crystal  system  method  remark  result
gallium-doped ZrO2 in the polar Pca2_1 phase, Ga on 12.5% of cation sites with compensating V_O on 3.12% of O sites  in-plane lattice fixed to the polar phase's (111) plane at +2% biaxial strain, most stable orientation of this phase, one Zr28Ga4O62 special quasirandom structure  r2SCAN+rVV10  the best-oriented polar phase is strongly distorted  mean atomic charge of Ga from Bader analysis 2.00 e; mean atomic charge of Zr from Bader analysis 2.68 e; mean atomic charge of O from Bader analysis -1.34 e
Ca+Ge co-substituted rocksalt GaN (cation-site fractions: 4.17% Ca, 4.17% Ge)  fully relaxed, single Ga44Ca2Ge2N48 SQS  r2SCAN+rVV10  -  mean atomic charge of Ga from Bader analysis 1.75 e; mean atomic charge of Ge from Bader analysis 2.11 e; mean atomic charge of Ca from Bader analysis 1.43 e; mean atomic charge of N from Bader analysis -1.75 e
Zn+Mo co-substituted rocksalt GaN (cation-site fractions: 25% Zn, 8.33% Mo)  fully relaxed, single Ga32Zn12Mo4N48 SQS  r2SCAN+rVV10  -  mean atomic charge of Ga from Bader analysis 1.74 e; mean atomic charge of Zn from Bader analysis 1.21 e; mean atomic charge of Mo from Bader analysis 2.30 e; mean atomic charge of N from Bader analysis -1.65 e
calcium and hafnium co-doped GaN, hexagonal BN-like polymorph with planarity enforced, 8.33% and 8.33% of cation sites respectively  epitaxially strained to the (0001) plane of the wurtzite phase at -2% biaxial strain, single Ga40Ca4Hf4N48 SQS  r2SCAN+rVV10  -  mean atomic charge of Ga from Bader analysis 1.66 e; mean atomic charge of Ca from Bader analysis 1.40 e; mean atomic charge of Hf from Bader analysis 2.37 e; mean atomic charge of N from Bader analysis -1.70 e